Calculated properties

compound & space group & system & method & avg. 1NN radial relaxation around the defect (+ outward, − inward) [Å] & largest displacement of a host atom [Å] \\
\hline
Rb2CrF5 & P4/mmm & neutral Cr vacancy (V_Cr), 32-atom cell & DFT-r2SCAN & 0.446 & 0.624 \\
Mo6CoPt & P4/mmm & neutral antisite Co on the Mo sublattice (Co_Mo) (next to 2 Co, 8 Mo and 2 Pt), 32-atom cell & DFT-r2SCAN & -0.079 & 0.155 \\
CdZnS2 & Pmm2 & neutral Cd vacancy (V_Cd) (site 1 of 2), 24-atom cell & DFT-r2SCAN & -0.121 & 0.182 \\
SnGeTe3 & P-31m & neutral antisite Te on the Sn sublattice (Te_Sn), 30-atom cell & r2SCAN+rVV10 & -0.001 & 0.073 \\
LiScTl2F6 & Fm-3m & neutral Sc vacancy, 40-atom cell & DFT-r2SCAN & 0.251 & 1.101 \\
ThFe4P12 & Im-3 & neutral Fe-on-P antisite, 34-atom cell & DFT-PBEsol & -0.047 & 0.172 \\
Ti2Rh9Zn & P4/mmm & neutral antisite Ti on the Zn sublattice (Ti_Zn), 48-atom cell & DFT-r2SCAN & 0.003 & 0.043 \\
Mg6LaIn2 & P4/mmm & neutral La vacancy (V_La), 36-atom cell & DFT-r2SCAN & 0.002 & 0.025 \\
Fe7GaN2 & Fm-3m & neutral N vacancy (V_N), 40-atom cell & DFT-r2SCAN & -0.095 & 0.095 \\
HfSnS4 & P-3m1 & neutral Hf vacancy, 36-atom cell & r2SCAN+D3(BJ) & -0.235 & 0.915 \\
CuInCrS4 & Imma & neutral Cu-on-Cr antisite, 28-atom cell & DFT-PBEsol & 0.038 & 0.081 \\
Ti5Hf2C2N5 & P-1 & neutral N vacancy (V_N) (next to 6 Ti), 28-atom cell & DFT-r2SCAN & 0.101 & 0.123 \\